Simulation summary

Task: estimate the r2SCAN result for an O atom (bonded to 3 In; to 3 In and 1 Zn without the defect; 3.89 Å from the defect) at interstitial H (charge -1; as a hydroxyl; nearest metals Zn at 2.4 Å, Zn at 2.5 Å, Ga at 2.5 Å, Ga at 2.5 Å and In at 2.8 Å) in amorphous InGaZnO4 (remark: such values missed their lab check; a learned potential made the glass; metals trap two of the electrons, and in HSE06 such forms are almost never as stable as charge +1).
Answer: ¹⁷O quadrupolar coupling constant C_Q 4.06 MHz and ηQ 0.43